Calculated properties

At the scalar-relativistic PBE0 level, an isolated pair of neutral Hf and Tl atoms (lowest electronic state found, relative to the separate atoms) (remark: not checked against measurements) shows a V(r = 0.45 Å) of 7700.9 eV, a V(r = 0.5 Å) of 5398.4 eV, a V(r = 0.6 Å) of 2753.2 eV, a V(r = 0.7 Å) of 1520.5 eV, a V(r = 0.8 Å) of 878.5 eV and a V(r = 0.9 Å) of 525.9 eV.